r2SCAN+rVV10 with HSE06 band edges predicts that P-3m1 SrMg2N2(0001) on Cmcm DyCl3(001), fit 2 (remark: 4f levels left out) has a valence band step from DyCl<sub>3</sub> to SrMg<sub>2</sub>N<sub>2</sub> of 4.02 eV and a conduction band step from DyCl<sub>3</sub> to SrMg<sub>2</sub>N<sub>2</sub> of 2.18 eV. r²SCAN gives NiAs-type titanium monoantimonide (space group P6<sub>3</sub>/mmc, no. 194) a modulus of rigidity (G) of 47 GPa and an E-modulus of 120 GPa. r2SCAN+rVV10 with HSE06 band edges gives a film of Nb<sub>3</sub>B<sub>2</sub>(110) on Bi<sub>2</sub>SiO<sub>5</sub>(110) (remark: this method failed a lab check: a barrier's change between two metals on one substrate) an n-type Schottky barrier height of 0.708 eV and a p-type Schottky barrier height of 3.03 eV. r2SCAN+rVV10 predicts that P-6m2 WN(0001) on I-42d CuGaSe2(103) has a shortest interatomic distance across the interface of 2.51 Å and an interface dipole of 0.0520 eV. r2SCAN+rVV10 predicts that In(110) on ZrW<sub>2</sub>(100) has an interfacial work of separation of 3.55 J/m², a shortest interatomic distance across the interface of 2.84 Å and a contact potential difference (CPD) of -0.0766 eV. r2SCAN+rVV10 with HSE06 band edges gives the CdCN<sub>2</sub>(01-12)/hexagonal GaN(11-20) interface a valence band step from GaN to CdCN<sub>2</sub> of 0.378 eV and a conduction band step from GaN to CdCN<sub>2</sub> of 0.776 eV. r2SCAN+rVV10 with HSE06 band edges gives RuAl(110)/Li-terminated LiAlO<sub>2</sub>(101) (γ-LiAlO2 type) an n-type Schottky barrier height of 2.57 eV. r²SCAN predicts that calcite-type aluminium orthoborate has a calculated energy band gap of 6.85 eV. r2SCAN+rVV10 with HSE06 band edges predicts that the Ge<sub>2</sub>ON<sub>2</sub>(010)/ZnSiO<sub>3</sub>(100) interface has a valence band step from ZnSiO<sub>3</sub> to Ge<sub>2</sub>ON<sub>2</sub> of 0.0706 eV and a conduction band step from ZnSiO<sub>3</sub> to Ge<sub>2</sub>ON<sub>2</sub> of -1.02 eV. r2SCAN+rVV10 gives P63/mcm Nb5N6(10-10) on Fm-3m Cu(100), fit 3 an interfacial work of separation of 3.41 J/m², a shortest interatomic distance across the interface of 2.04 Å and a contact potential difference (CPD) of -1.05 eV. r2SCAN+rVV10 with HSE06 band edges gives PtTeSe on SnS (remark: this method failed a lab check: barrier for holes) a valence band step from PtTeSe to SnS of 0.125 eV. r2SCAN+rVV10 with HSE06 band edges predicts that Fm-3m GeTe(111) on P63/mmc Li3P(10-10), fit 2 has a valence band step from Li<sub>3</sub>P to GeTe of 1.10 eV and a conduction band step from Li<sub>3</sub>P to GeTe of 0.0979 eV.